Q: What does hybrid DFT (HSE06) give for the Al-La pair (AlHf–LaHf) in monoclinic HfO<sub>2</sub> in No. 14?
A: The metastable ε(-/2-) − E<sub>v</sub> is 1.56 eV and the metastable E<sub>c</sub> − ε(-/2-) is 4.13 eV.

Task: estimate the DD-RSH-CAM result for Ca-site Li (LiCa) in CaGa<sub>2</sub>S<sub>4</sub> (calcium gallium sulfide) in No. 70 (site 8b at 0.12 0.12 0.62) (remark: further charges may be stable).
Answer: ε(+/0) − E<sub>v</sub> 0.50 eV, donor ionization energy (+/0) 4.19 eV, acceptor ionization energy (0/-) 0.62 eV and E<sub>c</sub> − ε(0/-) 4.07 eV